Calculated properties

Formula	Case	Theory	Remark	Result
tetragonal (P42/nmc) Hf0.5Zr0.5O2 with Al on 3.12% of the cation sites, Y on 3.12% of the cation sites and compensating vacancies on 1.56% of the O sites	stress-free, one quasi-random Hf15Zr15AlYO63 cell	HSE06 hybrid DFT	not checked against measurements; the tetragonal cell is distorted, and is tetragonal only on average	calculated band gap (counting any defect levels) 5.80 eV
Hf0.5Zr0.5O2, tetragonal, S.G. P42/nmc, cation sites 3.12% Sc and 3.12% Ta	zero stress, one Hf15Zr15ScTaO64 special quasirandom structure (SQS)	r2SCAN meta-GGA	not checked against measurements	calculated band gap (counting any defect levels) 4.45 eV
P21/c monoclinic phase of Hf0.5Zr0.5O2 with Mn dopants at 9.38% of cation sites and charge-neutralizing O vacancies at 4.69% of sites	zero stress, one Zr15Hf14Mn3O61 special quasirandom structure (SQS)	HSE06 on r²SCAN+rVV10 geometries	not checked against measurements	calculated band gap (counting any defect levels) 3.29 eV
Hf-doped rocksalt GaN with Hf on 12.5% of cation sites and charge-compensating cation vacancies on 4.17%	zero stress, one Ga40Hf6N48 special quasirandom structure (SQS)	r2SCAN meta-GGA	the same calculation in HSE06 missed its lab check	calculated band gap (counting any defect levels) 2.10 eV
tetragonal P42/nmc phase of ZrO2 with La (6.25% of cation sites) and Gd (6.25% of cation sites), charge-balanced by vacancies on 3.12% of the O sublattice	zero stress, one Zr28La2Gd2O62 special quasirandom structure (SQS)	HSE06 on r²SCAN+rVV10 geometries	not checked against measurements; 4f levels left out	calculated band gap (counting any defect levels) 5.51 eV
polar orthorhombic (Pca21) HfO2 with Ti on 6.25% of the cation sites	(001) film, equibiaxial strain -1%, one SQS realization, cell contents Hf30Ti2O64	HSE06 on r²SCAN+rVV10 geometries	not checked against measurements	calculated band gap (counting any defect levels) 4.70 eV
tetragonal (P42/nmc) Hf0.5Zr0.5O2 doped with Ge on 3.12% of the cation sites, plus uncompensated vacancies on 3.12% of the O sites	zero stress, one Zr16Hf15GeO62 special quasirandom structure (SQS)	HSE06 hybrid DFT	not checked against measurements; the tetragonal cell is distorted, and is tetragonal only on average	calculated band gap (counting any defect levels) 2.40 eV
t-phase HfO2 (P42/nmc) with 3.12% Be (cation-site basis) and 1.56% compensating O vacancies (O-site basis)	coherent with the (111) plane of the polar phase at +2% biaxial strain, in its own most stable orientation, one SQS supercell (Hf31BeO63)	HSE06 on r²SCAN+rVV10 geometries	not checked against measurements; the tetragonal cell is distorted, and is tetragonal only on average	calculated band gap (counting any defect levels) 6.09 eV
Ruddlesden-Popper-type Sr2TiO4	pseudomorphic (001) layer, equibiaxial strain -2%, crystal symmetry I4/mmm	r²SCAN+rVV10	not checked against measurements	calculated band gap 2.57 eV
zinc blende AlN with Er on 16.7% of the cation sites	stress-free, one quasi-random Al40Er8N48 cell	HSE06 on r²SCAN+rVV10 geometries	this method missed its lab check; 4f levels left out	calculated band gap (counting any defect levels) 4.11 eV
tetragonal (P42/nmc) Hf0.5Zr0.5O2 with Ge on 9.38% of the cation sites	stress-free, one quasi-random Zr15Hf14Ge3O64 cell	HSE06 on r²SCAN+rVV10 geometries	not checked against measurements	calculated band gap (counting any defect levels) 5.88 eV
AlN (wurtzite), Ca content 33.3% and Ta content 16.7% of cation sites	zero stress, one Al24Ca16Ta8N48 special quasirandom structure (SQS)	HSE06 hybrid DFT	this method missed its lab check	calculated band gap (counting any defect levels) 2.65 eV
a parallel bilayer of boron phosphide on WS2 in AbA Bc stacking	sites lettered from the bottom, anions in capitals, strained to a common lattice	DFT-LDA	not checked against measurements	calculated band gap 0.73 eV
AbA/CaC/AcA/CaC-stacked 4-layer WSe2	stacking written from the bottom layer up, anion sites capitalized	HSE06 on r²SCAN+rVV10 geometries	not checked against measurements	calculated band gap 1.65 eV
monoclinic (P21/c) HfO2 with Bi on 12.5% of the cation sites and compensating vacancies on 3.12% of the O sites	stress-free, one quasi-random Hf28Bi4O62 cell	r2SCAN meta-GGA	not checked against measurements	calculated band gap (counting any defect levels) 2.98 eV
a parallel bilayer of WS2 in AbA BcB stacking	under a vertical pressure of 4 GPa, sites lettered from the bottom, anions in capitals	DFT-LDA	not checked against measurements	calculated band gap 1.04 eV